Calculated properties

With GGA-PBEsol, we obtain for the (11-20) surface plane of rhombohedral AsP (#160) (slab thickness = 12.7 Å) a surface energy of 0.67 J m⁻².

With PBE+D3(BJ), we obtain for a neutral Si vacancy (site 2 of 3) in monoclinic Si<sub>5</sub>C<sub>3</sub>Ge<sub>2</sub> (#8) (30-site supercell, all Δμ = 0 relative to the elemental phases) (remark: doubtful: it includes the strain energy of another functional's geometry) a defect formation energy of 0.13 eV.

With LAK, we obtain for orthorhombic TaNbW<sub>2</sub>O<sub>8</sub> (#35) (remark: doubtful: it includes the strain energy of another functional's geometry) a formation energy from the elements of -2.47 eV atom⁻¹.

With GGA-PBE, we obtain for a freestanding sheet of antimony trisulfide (Sb<sub>2</sub>S<sub>3</sub>) a cell parameter a of 3.865 angstrom, a lattice parameter b of 11.06 angstrom, an average distance from each atom to its closest neighbor of 2.518 angstrom, a separation of the outermost nuclei along the surface normal of 4.977 angstrom and an average bond length from Sb to its 3 closest atoms of 2.580 angstrom.